crystal & space group & system & method & remark & result \\
\hline
Ru$_{2}$BiO$_{6}$ & P-31m, trigonal & neutral ruthenium vacancy defect (VRu), pure-element reservoirs, 27-atom supercell & r2SCAN & - & defect formation energy 3.6 eV \\
Co$_{2}$Cu$_{5}$(11-20) surface & R-3m, rhombohedral & 5.0 Å thin film & LDA & doubtful: it includes the strain energy of another functional's geometry & surface formation energy 2.8 J/m^2 \\
ordered LaCuGe$_{0.5}$Sn$_{0.5}$ & P-6m2, hexagonal & - & r2SCAN & - & enthalpy of formation -0.7 eV/atom \\
Au$_{5}$Cu$_{3}$(110) surface & P4/mmm, tetragonal & 10.0 Å thin film & PBEsol & - & surface formation energy 1.4 J/m^2 \\